Calculated properties

When ScCdRbTe$_3$ (130) (space group Cmcm) is calculated with r2SCAN+rVV10, the surface energy γ is 0.38 J/m^2. When the (210) surface of Cu3As (space group Pm-3m) is calculated with r2SCAN, the WF is 5.04 eV. When scandium monogermanide (space group Cmcm) is calculated with phonons alone in r2SCAN, at 300 K, the electronic mean free path ℓ at room temperature from r²SCAN, with any spin–orbit coupling correction included is 8.3 nm and the ρ$_{ph}$(300 K) from r2SCAN with any SOC correction is 21.77 μΩ cm. We ran r2SCAN, of the electrons alone, at long wavelengths on Ca2SnO4 (space group Pbam) and found that its optical index n is 1.914 and its n$_{max}$ − n$_{min}$ is 0.057. When Pb$_4$As$_3$ (space group R-3m) is calculated with rev-vdW-DF2, the E$_{form}$ is -0.02 eV/atom. When Sc$_2$Zn$_2$O$_5$ (space group R3m) is calculated with HSE06, the cell volume per atom is 12.2 Å3/atom. We ran r2SCAN on Cd$_2$Si$_2$AsP$_3$ (space group C2) and found that its total (electronic + ionic) dielectric constant is 12.5. We ran LDA on the (01-18) surface of Y4NiS3 (space group R-3m) (no spin) and found that its surface energy γ is 0.91 J/m^2. We ran r2SCAN on VPtO$_4$ (space group I4$_1$md) and found that its maximum local magnetic moment is 0.83 Bohr magnetons, its saturation magnetisation μ_0M_s is 0.00 T and its energy of the lowest non-ferromagnetic order relative to the ferromagnetic state is -6 meV per magnetic atom. We ran strained cells' stresses (r2SCAN+rVV10) on MgCdGe2P4 (space group I-4) and found that its longitudinal modulus used as AMSET input is 124 GPa. When Sc3AsTe2 (space group C2/m) is calculated with r2SCAN, the mass per unit volume is 5.40 g/cm3, the energy above the convex hull of competing phases is 41 meV/atom, the cohesive energy (E$_{coh}$) is 4.69 eV/atom and the electronic DOS g(E$_F$) is 0.58 per eV per atom. We ran r2SCAN on GaCdAsS (space group R3m) and found that its E$_{form}$ is -0.62 eV/atom. When BiMg$_3$Sb (space group P3m1) is calculated with HSE06, the E$_{form}$ is -0.40 eV/atom. When tetragonal tungsten silicide is calculated with r2SCAN, from the Fermi surface, the average plasma frequency is 2.73 eV. As measured, it has a plasma energy of 1.8 eV (along c, optical). We ran r2SCAN+rVV10 with independent particles and HSE06's gap, at 589 nm on ordered In$_{1.5}$Ga$_{0.5}$O$_3$ (space group R3) and found that its Δn at 589 nm (for hν < direct E$_g$) is 0.048 and its real part of the refractive index at 589 nm (provided the direct gap exceeds the photon energy) is 2.05. When CuGaF6 (space group R-3) is calculated with r2SCAN+U, the maximum local magnetic moment is 1.26 Bohr magnetons, the saturation magnetisation μ_0M_s is 0.00 T and the energy of the lowest non-ferromagnetic order relative to the ferromagnetic state is -1 meV per magnetic atom. When Ni$_{12}$Ca$_2$As$_7$ (space group P-6) is calculated with r2SCAN, the cell volume per atom is 13.6 Å3/atom. We ran r2SCAN on Y$_2$Ge (space group P-62m) and found that its E$_{form}$ is -0.79 eV/atom. We ran r2SCAN+rVV10 on silver aluminum ditelluride (space group I-42d) and found that its α$_V$/3 at room temperature (r2SCAN, full QHA) is 7.0 10⁻⁶/K, its absolute ratio of negative- to positive-Grüneisen mode contributions to thermal expansion at room temperature, calculated with r²SCAN is 30 %, its min. directional CLTE (r2SCAN, 300 K) is -1.9 10⁻⁶/K and its highest linear thermal expansivity over all directions at room temperature from r2SCAN is 10.9 10⁻⁶/K. When Ti$_2$HfGe (space group Cmcm) is calculated with r2SCAN, the cell volume per atom is 17.7 Å3/atom. We ran r2SCAN with independent particles and HSE06's gap, where absorption reaches 1 per μm on strontium diazide (space group Fddd) (remark: 0.38 eV above the gap) and found that its absorption onset (α = 1 μm⁻¹) is 5.34 eV. When ordered Mg$_{0.25}$Cd$_{0.75}$Te (110) (space group P-43m) is calculated with r2SCAN+rVV10, the surface energy γ is 0.40 J/m^2. We ran r2SCAN on NbNiSi (space group Pnma) and found that its resistivity–mean free path product is 18.3 10⁻¹⁶ Ω m², its best-axis resistivity scaling figure of merit ρ$_0$ × λ is 13.9 10⁻¹⁶ Ω m², its resistivity × electron MFP, worst axis is 25.4 10⁻¹⁶ Ω m² and its net transport spin polarization along the majority-spin direction is 0.00 %. When Ba7Bi3O2 (space group I4/mmm) is calculated with rev-vdW-DF2, the magnetization M is 0.00 μ_B/atom.